gas-phase dissociative electron attachment e⁻ + TaO(OMe)3 → Ta(OMe)3 + O⁻ by B2GP-PLYP-D3(BJ)//ωB97X-D3(BJ) (remark: not checked against measurements) => thermodynamic threshold (T = 0 K) 6.60 eV
HNMe2 adsorbed on bare rutile SnO2(110), molecular adsorbate, areal density 0.78 nm⁻² by ωB97M-V//r2SCAN+rVV10 (remark: depends on the slab's thickness) => adsorption energy, defined as E(adsorbate/surface) − E(surface) − E(free adsorbate) -2.48 eV
SiMe3(NMe2) adsorbed on Ru(0001), with a full layer of H in fcc hollows, molecular adsorbate, areal density 0.99 nm⁻² by RPA@PBEsol//r2SCAN+rVV10 (remark: not checked against measurements) => adsorption energy, defined as E(adsorbate/surface) − E(surface) − E(free adsorbate) -0.43 eV
*HCOOH → *CHOH + *O on Mo(110) predosed with chlorine to 8.9 atoms nm⁻², 1.12 nm² of surface per periodic cell by harmonic transition-state theory on optB88-vdW//rev-vdW-DF2 (remark: the same calculation in rev-vdW-DF2 missed its lab check on clean surfaces' barriers; the layer rearranges into a higher form than its reference, and a lower one may exist; any barrier to entering the layer is left out) => log10 of the reactive sticking coefficient at 300 °C, neglecting site blocking by the layer -7.8
bare a-InGaZnO$_{4}$, C atom (bonded to 3 H and C; 0.2 Å above the adsorbate-free surface's top heavy atom; one of 2 alike) of intact adsorbed InEt3, coverage 0.86 × 10¹⁴ cm⁻² by PBEsol ΔSCF on r2SCAN+rVV10 geometries (remark: not checked against measurements; one small patch, and a learned potential made the glass; at best metastable, as a reacted form is lower) => core-level C 1s binding-energy shift (relative to C bonded to 3 H and C in gaseous InEt3) -0.20 eV
amorphous WO$_{3}$ with 4.1 OH/nm² (model of the native oxide on W), reaction O-H* + MoCl5 → O-MoCl4* + HCl, cell footprint 1.46 nm² by r2SCAN+rVV10 (remark: not checked against measurements; one patch of a glass that a learned potential made) => reaction energy from the separated reactants to the adsorbed products -0.21 eV, net reaction energy with reactants and products at infinite separation 0.18 eV, energy of the separated products relative to the separated reactants, with surface annealing 0.08 eV, desorption energy of the gaseous by-product 0.39 eV
an isolated pair of neutral F and Ta atoms, lowest electronic state found, relative to the separate atoms by scalar-relativistic CCSD(T) (remark: not checked against measurements; lacks spin-orbit coupling, which matters here) => pair potential V(r) at r = 1.4 Å 0.113 eV, pair potential V(r) at r = 1.5 Å -3.251 eV
N-substituted 2H-WS$_{2}$ (P63/mmc, 2.08% of S replaced, N_N = 7.7×10²⁰ cm⁻³), bulk layered structure, periodically repeated neutral impurities, r2SCAN+rVV10 lattice of the pure host, spin-orbit coupling not included by r2SCAN on r2SCAN+rVV10 geometries (remark: not checked against measurements; the mass is rough, as the band is strongly mixed) => doped-to-undoped band velocity ratio at the Fermi surface, corrected for supercell band folding 0.88
paratellurite (TeO$_{2}$), point defect S$_\text{O}$ by r2SCAN => sulfur Bader net charge at a total defect charge of +4 1.31 e, sulfur Bader net charge at a total defect charge of 0 -0.75 e, sulfur Bader net charge at a total defect charge of -2 -0.78 e
kotulskite (PdTe) in P63/mmc, r2SCAN structure by r2SCAN + Boltzmann transport with a constant mean free path (remark: not checked against measurements) => orbital contribution to the transverse MR ratio (3-axis avg., B·λ = 100 T·nm) 2.6 %, orbital contribution to the transverse MR ratio (3-axis avg., B·λ = 1000 T·nm) 50 %, longitudinal orbital magnetoresistance Δρ/ρ at Bℓ = 100 T nm, averaged over three axes 1.6 %, longitudinal orbital magnetoresistance Δρ/ρ at Bℓ = 1000 T nm, averaged over three axes 25 %
Al$_{3}$Ti in I4/mmm, O bound to the Ti vacancy, O coordinated by 3 Al and 1 Ti, vacancy formation energy included, O referenced to O$_{2}$ gas and removed Ti to elemental Ti by r2SCAN (remark: not checked against measurements) => solution energy without ZPE correction -0.59 eV, heat of solution with zero-point correction -0.57 eV
adsorbate-free Ru(0001) against model SiOCH (methylated a-SiO$_{2}$, 2.8 Si-bound CH$_{3}$ and 1.4 OH per square nanometre), initial uptake of dicarbonyl(cyclopentadienyl)(ethyl)ruthenium after the inhibitor acetic acid (100 Pa; a layer with a one-molecule gap in each cell wherever it stays, which leaves SiOCH with none), precursor pressure of 10 Pa by transition-state theory on rev-vdW-DF2//r2SCAN+rVV10 (no better than guessing on published processes) (remark: this method missed its lab check on sticking probabilities; first steps on ideal surfaces, not a film's selectivity; one patch of a glass that a learned potential made; the slab may have a lower form; this approach missed its lab check on selectivity; uptake on Ru(0001) is rough) => lg of the substrate-to-substrate uptake rate ratio, Ru(0001) divided by SiOCH, T = 150 °C -2.5, lg of the substrate-to-substrate uptake rate ratio, Ru(0001) divided by SiOCH, T = 250 °C -3.1, lg of the substrate-to-substrate uptake rate ratio, Ru(0001) divided by SiOCH, T = 350 °C -3.2
gas-phase ion-pair formation e⁻ + MoO2(Me-amd)2 → MoO2(Me-amd)⁺ + Me-amd⁻ + e⁻, Me-amd: N,N'-dimethylacetamidinato by PBE0-D3(BJ)//ωB97X-D3(BJ) (remark: not checked against measurements) => thermodynamic threshold (T = 0 K) 8.41 eV
HCl on β-Si$_{3}$N$_{4}$(0001) with 6.0 Si-H and 6.0 NH per nm², molecular adsorbate, areal density 0.67 nm⁻² by HSE06-D3//r2SCAN+rVV10 (remark: not checked against measurements) => adsorption energy, defined as E(adsorbate/surface) − E(surface) − E(free adsorbate) -0.36 eV
bare Si0.5Ge0.5(100), with buckled dimers (p(2×2)), etch step (*Ge)2(*SiBr)GeBr → (*Ge)2GeBr2 + *Si (Br moving from its neighbour; once the site has reacted with 1 Br2), simulation cell with a 1.22 nm² cross-section parallel to the surface by HSE06-D3(BJ)//r2SCAN+rVV10 (remark: not checked against measurements; one random arrangement of the alloy; other bonds change too) => reaction energy (to the product, at the best site found) 2.51 eV
Ta$_{3}$B$_{2}$ in P4/mbm by TASK (remark: not checked against measurements) => ρ₀λ product along a (constant mean free path approximation) 18.5 ×10⁻¹⁶ Ω m², c-axis ρ₀λ figure of merit in the constant-mean-free-path approximation 11.6 ×10⁻¹⁶ Ω m², (ρ₀λ)_avg, average over transport directions, constant mean free path 15.5 ×10⁻¹⁶ Ω m²